Calculated properties

Rh3Pd2 (No. 166) by r2SCAN+rVV10 → plasma energy along the a direction 7.50 eV, intraband plasma frequency for b-axis polarisation 7.50 eV, plasma frequency along the c axis 5.81 eV, maximum directional plasma frequency ωp,max 7.50 eV
Al2SbAs (No. 115) by HSEsol → total magnetic moment per atom 0.00 μ_B/atom